Simulation summary

At the HSE06 hybrid DFT level, a complex of one oxygen vacancy and 2 hydrogen atoms near the interface of Al2O3 on GaN(0001) (Al2O3/GaN interface #1 (Ga-polar, (0001)), 1.1 Å on the amorphous Al2O3 side) (remark: one site in one model; a metastable level; this method missed its lab check) shows an Et − Ev (+1/0), GaN of 1.39 eV.

At the r2SCAN meta-GGA level, near-interface N vacancy in SiO2/GaN(1-100) (0.5 angstroms inside the GaN from interface 1) (remark: one site in one model; a metastable level in HSE06; the defect moves or rebonds away from this site; includes a wider rearrangement of the stack; the same calculation in HSE06 missed its lab check) shows an Et − Ev (+3/+2), GaN of 1.38 eV.